clean ruthenium (0001) surface, reaction Al(iBu)3 → C12H26Al* + H* (by C-H scission; Al(iBu)3 = triisobutylaluminium) at a full inhibitor layer of butanethiol (bound by BuSH → C4H9S* + ½ H2; 5.7 per nm²), surface cell area 1.57 nm², p = 10 Pa
functional: transition-state theory on rev-vdW-DF2//r2SCAN+rVV10
remark: not checked against measurements; from a constrained structure, not a true saddle; the inhibitors move aside, over an unknown barrier; with estimated vibrations
Arrhenius activation energy for reaction from the adsorbed state (250 °C): 3.66 eV
base-10 logarithm of the unimolecular rate constant from the adsorbed state in s⁻¹ at 250 °C: -22.3
log10 of the reaction probability at 250 °C: -36.9